Formula & Symmetry & Theory & Remark & Enthalpy of mixing ΔH_mix from the Pnma end members CaF₂ and CaCl₂ [meV/atom] \\
\hline
Ca₂Cl₃F & No. 31 & PET-MAD-S 1.6 (machine-learned potential) & doubtful: the cell and its end members may not have kept one structure & 22.86 \\
Ca4Cl5F3 & Pm & WC & doubtful: the cell and its end members may not have kept one structure & 48.99 \\